trigonal RuCuF6 [P-31c, trigonal], lattice fixed to that of RuAgF6 / r2SCAN+D3(BJ) (remark: doubtful: the gap is so narrow that the bands may be crossed or inverted) / calculated bandgap energy: 0.05 eV
CdRhTe [F-43m] / PBEsol+DMFT / largest long-lived d-shell local moment in the paramagnetic state: 0.071 μ_B / largest instantaneous d-electron local moment: 1.063 μ_B / effective mass enhancement: 1.105
monoclinic CuZnScSe3 [Cm, monoclinic] / PBEsol (remark: doubtful) / m_h* (harmonic average over directions): 0.547 m0
tetragonal HfWO4 [P4/nmm, tetragonal] / PBEsol / calculated bandgap energy: 0.00 eV
monoclinic Ti4CoO8 [C2/m, monoclinic] / PBEsol (remark: without LO-TO splitting) / highest-frequency Γ mode without LO–TO splitting: 586 cm-1
trigonal InGa7Se7S [P3m1, trigonal] / PBEsol+D3(BJ) / electron effective mass m*: 0.12 m0
orthorhombic TiZr3Rh4 [Pmmm, orthorhombic] / r2SCAN / formation energy: -0.80 eV atom⁻¹
Sr3Bi2 [R-3] / PET-MAD-S 1.6 (machine-learned potential) / incompressibility: 26 GPa
Zn2SSe [Pmn21] / HSE06@PBE / calculated bandgap energy: 2.70 eV
Cr4AgZnS8 [F-43m] / HSE06 / formation energy: -0.90 eV atom⁻¹
tetragonal NaLiRaSnSe4 [I-4, tetragonal] / DD-r2SCANH / absorption edge at α = 10 μm⁻¹: 4.016 eV / optical reflectivity at a wavelength of 589 nm: 15.01 % / refractive index at a wavelength of 589 nm: 2.265 / extinction coefficient k at 589 nm: 0.000 / refractive index at a wavelength of 193 nm: 2.653 / extinction coefficient k at 193 nm: 1.692
Ba2AgSbO6 [I4/m], +1.2% uniaxial strain along [001] / HLE17 / calculated E_g^dir: 1.005 eV
Ga6N3P2As [Pmm2] / r2SCAN+D4 / average DOS within approximately ±0.4 eV of the Fermi level: 0.057 states/eV per atom
MgCu2PbSe4 [I-4] / HSE06 / calculated bandgap energy: 0.00 eV
tetragonal HfTi3O8 [P422, tetragonal], lattice fixed to that of HfZr3O8 / PBEsol / median optical transition energy: 5.274 eV
triclinic Mg3ZnPb2S4Se2 [P1, triclinic] / r2SCAN / electron effective mass m*: 0.60 m0